r²SCAN+U run on orthorhombic Cu2MnCl4 [Cmmm, no. 65] finished: formation energy from the elements = -0.99 eV/atom